Calculated properties

rutile TiO2 in P42/mnm, Ag on Ti's site, charge -2, spin 1/2, about C2h symmetry, nucleus: Ti with 6 O at 1.81 to 2.03 Å, 2.95 Å from the atom with the most spin, mean of 2 alike
functional: r2SCAN on HSE06 geometries
remark: hardly checked against measurements for such a metal; in a test radical the isotropic part was over 25% off the all-electron value
isotropic part of the ⁴⁷Ti hyperfine tensor: 1.33 MHz
axial component of the ⁴⁷Ti hyperfine tensor, (A∥ − a_iso)/2: 0.08 MHz